| Crystal | System | Theory | Remark | Linear lattice dilation per unit dopant density [Å^3] | Calculated ΔE_g from dopant-induced strain only [eV] |
|---|---|---|---|---|---|
| Ia-3 In2O3 with 9.5×10²⁰ As atoms/cm³ occupying 3.12% of the In positions | neutral periodic dopants (6 O neighbours), undoped r2SCAN lattice, 1 site symmetry | DFT-r2SCAN | not checked against measurements; another form is close in energy, and other methods may prefer it | 0.25 | -0.004 |
| In2O3 (Ia-3) with Ti on 1.56% of the In sites (4.8×10²⁰ cm⁻³) | periodic array of neutral dopants, site beside 6 O, at the undoped r2SCAN lattice, site symmetry 2 | DFT-r2SCAN | not checked against measurements; another form is close in energy, and other methods may prefer it | -0.82 | 0.007 |